First-principles data

Ge2TaTi [Pmmm]; WC; DOS near EF (about ±0.2 eV): 0.705 states/eV per atom; average Fermi velocity: 3.953 10⁵ m/s
AlB2-type B2Hf [P6/mmm]; r2SCAN; bulk resistivity at room temperature: 5.0 μΩ·cm; vs experiment: resistivity 9.09 μΩ cm